LiAlO2 (space group P41212), (001) surface, 9.4 Å film
functional: HSE06@PBE
ionization potential: 7.64 eV

rock-salt YSb (space group Fm-3m), (001) surface, 15.3 Å film
functional: PBEsol
density of states within about 0.2 eV of the Fermi level: 0.131 states/eV per atom

Mg4I3Br5, sheet
functional: HSE06@PBE
electron affinity: 1.90 eV

TiNb3Li4 (space group R-3m, No. 166), Mn_Li (site 1 of 2), under -1% of biaxial strain in the (111) plane, 1 in 16
functional: PET-OMat-S (machine-learned potential)
substitution energy: -1.82 eV

WMoTe4 (space group Pmma, No. 51), sheet, 2 layers
functional: PBE0@PBE
electron affinity: 3.18 eV

SrH4O3 (space group Pmc21, No. 26), sheet, 2 layers
functional: PBE+D3(BJ)
ionization potential: 6.28 eV

TlGeF3 (space group P21/m, No. 11), sheet, 2 layers
functional: rev-vdW-DF2
electron effective mass: 0.85 m_e

Li3Al2, (10-11) film, about 11 Å thick ({411} on the underlying cubic axes), with Cd for the outermost Li
functional: PBE+D3
work function: 4.06 eV

BN, C_N in a sheet, 6.25% C
functional: PBE
ionization potential: 5.52 eV

Ge-IV(110) slab, 7.4 Å film, hydrogen-capped
functional: rSCAN
ionization potential: 4.67 eV

InY2AlN4 (space group P3m1, No. 156)
functional: PBEsol
volume: 15.4 Å³/atom

MoWSi4 (space group Cmmm, No. 65)
functional: PBEsol
remark: doubtful
density of states within about 0.2 eV of the Fermi level: 0.085 states/eV per atom